Computed values

Compound  Case  Functional  Remark  Binding-energy shift of the Hf 4f photoemission peak from its position in the defect-free material [eV]
monoclinic HfO2  Ni interstitial, charge +2, atom: Hf with 7 O at 2.06 to 2.21 Å and 1 Ni at 2.52 Å, 2.5 Å from the defect  HSE06 ΔSCF on r²SCAN geometries  such values missed their lab check, which had only other elements; the frozen core may make Hf's shifts 10 to 20% too large  0.45